DFT results

formula & case & method & remark & thermochemical threshold energy at 0 K [eV] \\
\hline
process e⁻ + GeF$_3$(OH) → GeF$_3$⁻ + OH (DEA, gas phase) & - & r2SCAN-D4//ωB97X-D3(BJ) & not checked against measurements & 0.60 \\
gas-phase dissociative ionization e⁻ + OsMe4 → OsMe3⁺ + CH3 + 2 e⁻ & - & PBE0-D3(BJ)//ωB97X-D3(BJ) & not checked against measurements & 10.01 \\
gas-phase ion-pair formation e⁻ + GaMe2F → GaMeF⁺ + CH3⁻ + e⁻ & - & CCSD(T)//ωB97X-D3(BJ) & not checked against measurements & 10.50 \\
gas-phase NCO⁺ formation via e⁻ + Ga(NCO)$_2$ → Ga(NCO) + NCO⁺ + 2e⁻ & - & CCSD(T)//ωB97X-D3(BJ) & not checked against measurements & 13.72 \\
formation of AlH$_3$⁺, AlH$_3$ and 2 outgoing electrons by electron impact on gas-phase [AlH$_3$]2 & - & r2SCAN-D4//ωB97X-D3(BJ) & not checked against measurements & 11.75 \\
the gas-phase dissociative ionization e⁻ + AuCl(PMe3) → AuCl⁺ + PMe3 + 2 e⁻ & - & r2SCAN-D4//ωB97X-D3(BJ) & not checked against measurements & 13.62 \\
gas-phase electron-impact dissociative ionization e + SiF$_2$(SH) → SiF(SH)⁺ + F + 2e & - & r2SCAN-D4//ωB97X-D3(BJ) & not checked against measurements & 14.01 \\
gas-phase dissociative ionization e⁻ + CF3COMe → CH3C(O)CF2 + F⁺ + 2 e⁻ & parent molecule: 1,1,1-trifluoroacetone & ωB97M-V//ωB97X-D3(BJ) & - & 22.36 \\
gas-phase reaction e + GaHF → GaH + F⁺ + 2e & - & CCSD(T)//ωB97X-D3(BJ) & not checked against measurements & 21.32 \\
the gas-phase dissociative electron attachment e⁻ + CH2(SiCl3)2 → SiCl3CH2⁻ + SiCl3 & parent molecule: bis(trichlorosilyl)methane & B2GP-PLYP-D3(BJ)//ωB97X-D3(BJ) & not checked against measurements & 1.83 \\
gas-phase dissociative electron attachment e⁻ + SnMe2(vinyl) → SnMe2 + C2H3⁻ & - & ωB97M-V//ωB97X-D3(BJ) & not checked against measurements & 1.31 \\
gas-phase dissociative ionization e⁻ + nacnac → CH3NCCHC(CH3)NCH3 + CH3⁺ + 2 e⁻ & parent molecule: the neutral radical of the N,N'-dimethyl-2,4-pentanediiminato ligand & ωB97M-V//ωB97X-D3(BJ) & not checked against measurements & 11.45 \\
gas-phase dissociative ionization e⁻ + PH(OMe) → PH + OCH3⁺ (rearranged) + 2 e⁻ & - & B2GP-PLYP-D3(BJ)//ωB97X-D3(BJ) & not checked against measurements & 10.49 \\
MoH$_2$Cl$_3$⁺ (rearranged) + Cl + 2e⁻ channel in the electron ionization of gas-phase MoH$_2$Cl$_4$ & - & B2GP-PLYP-D3(BJ)//ωB97X-D3(BJ) & not checked against measurements; the neutral has a lower form & 10.42 \\
gas-phase NH$_3$⁺ formation via e⁻ + HfF$_3$(NH$_3$) → HfF$_3$ + NH$_3$⁺ + 2e⁻ & - & B2GP-PLYP-D3(BJ)//ωB97X-D3(BJ) & not checked against measurements & 10.97 \\
dissociative electron capture by gaseous SiHF$_2$Cl to give SiF$_2$Cl⁻ and atomic hydrogen & - & CCSD(T)//ωB97X-D3(BJ) & not checked against measurements & 1.54 \\
electron-induced dipolar dissociation of gaseous MoOF$_2$ into O⁻ and MoF$_2$⁺ & - & ωB97M-V//ωB97X-D3(BJ) & not checked against measurements; unsure, as CCSD(T) disagrees & 13.84 \\
the gas-phase dissociative electron attachment e⁻ + SiHBrI2 → SiBrI2 + H⁻ & - & ωB97M-V//ωB97X-D3(BJ) & not checked against measurements & 2.85 \\
the gas-phase ion-pair formation e⁻ + AlH2(AsH3) → AlH2⁻ + AsH3⁺ + e⁻ & - & r2SCAN-D4//ωB97X-D3(BJ) & not checked against measurements & 9.31 \\
gas-phase dissociative electron attachment e⁻ + C2H3F → CH2=CF + H⁻ & parent molecule: fluoroethylene & PBE0-D3(BJ)//ωB97X-D3(BJ) & not checked against measurements & 4.03 \\
gas-phase ion-pair formation e⁻ + SiHMe(OEt)2 → SiMe(OEt)2⁺ + H⁻ + e⁻ & - & r2SCAN-D4//ωB97X-D3(BJ) & not checked against measurements & 9.02 \\
the gas-phase ion-pair formation e⁻ + BH2(OMe) → BH2⁺ + OCH3⁻ + e⁻ & - & PBE0-D3(BJ)//ωB97X-D3(BJ) & not checked against measurements & 12.85 \\
gas-phase dissociative electron attachment e⁻ + HfCl3(OEt) → HfCl2(OEt)⁻ + Cl & - & ωB97M-V//ωB97X-D3(BJ) & not checked against measurements & 4.37 \\
the gas-phase dissociative electron attachment e⁻ + PtBr3 → PtBr2 + Br⁻ & - & PBE0-D3(BJ)//ωB97X-D3(BJ) & not checked against measurements & -1.63 \\
the gas-phase dissociative electron attachment e⁻ + Al(CH2Ph)Cl2 → AlCl2⁻ + CH2Ph & - & ωB97M-V//ωB97X-D3(BJ) & not checked against measurements & 0.67 \\
dissociative electron capture by gaseous SiS$_2$ to give SiS⁻ and atomic sulfur & - & PBE0-D3(BJ)//ωB97X-D3(BJ) & not checked against measurements & 2.91 \\
gas-phase dissociative ionization e⁻ + SnH2Et → SnHEt⁺ + H + 2 e⁻ & - & CCSD(T)//ωB97X-D3(BJ) & not checked against measurements & 9.95 \\
gas-phase dissociative ionization e⁻ + SnMe(NH2)3 → Sn(NH2)3 + CH3⁺ + 2 e⁻ & - & CCSD(T)//ωB97X-D3(BJ) & not checked against measurements & 12.66 \\
the gas-phase dissociative electron attachment e⁻ + IrI3 → IrI2 + I⁻ & - & B2GP-PLYP-D3(BJ)//ωB97X-D3(BJ) & not checked against measurements; a ground state's spin is unsure & -1.10 \\
dissociative ionization of gaseous GaCl$_2$(NC$_4$H$_8$) by electron impact to give GaCl$_2$, rearranged NC$_4$H$_8$⁺ and 2 outgoing electrons & ligand: pyrrolidino & r2SCAN-D4//ωB97X-D3(BJ) & not checked against measurements & 8.22 \\
dissociative electron capture by gaseous CrOF to give CrF⁻ and atomic oxygen & - & PBE0-D3(BJ)//ωB97X-D3(BJ) & not checked against measurements & 4.07 \\
the gas-phase ion-pair formation e⁻ + MoBr2(CO)3 → MoBr(CO)3⁺ + Br⁻ + e⁻ & - & r2SCAN-D4//ωB97X-D3(BJ) & not checked against measurements; a ground state's spin is unsure & 7.76 \\